{"formula": "LaAgTeS", "sg": "R-3m", "case": "(10-14) surface, ending in AgS over LaTe", "xc": "r2SCAN+rVV10", "tensile surface stress averaged over directions [N/m]": 1.0}
{"formula": "Mo5Si2Ti(110)", "sg": "P-4m2", "case": "terminated by a half-occupied layer of Si over 2 Mo", "xc": "r2SCAN meta-GGA", "tensile surface stress averaged over directions [N/m]": 2.5}
{"formula": "C12H8Hg2I4N6(11-1)", "sg": "P-1", "case": "terminated by H (out of CH3) over CH2 (out of CH3) and 2 C", "xc": "r2SCAN+rVV10", "tensile surface stress averaged over directions [N/m]": 0.1}
{"formula": "SbScY(100)", "sg": "P4/nmm", "case": "terminated by SbScY over SbScY", "xc": "r2SCAN meta-GGA", "tensile surface stress averaged over directions [N/m]": 1.5}
{"formula": "Pd5Ga3", "sg": "Pbam", "case": "(010) surface, ending in half a plane of PdGa over Pd", "xc": "r2SCAN meta-GGA", "tensile surface stress averaged over directions [N/m]": 1.9}
{"formula": "AsLaO2Ti(112)", "sg": "Cmcm", "case": "terminated by O over La", "xc": "r2SCAN meta-GGA", "tensile surface stress averaged over directions [N/m]": 1.0}
{"formula": "Ta3W(010)", "sg": "Cmcm", "case": "terminated by Ta3W over Ta3W", "xc": "r2SCAN meta-GGA", "tensile surface stress averaged over directions [N/m]": 3.0}
{"formula": "Sn5TeSe4", "sg": "I4", "case": "(130) surface, ending in Sn5TeSe4 over Sn5TeSe4", "xc": "r2SCAN+rVV10", "tensile surface stress averaged over directions [N/m]": -0.1}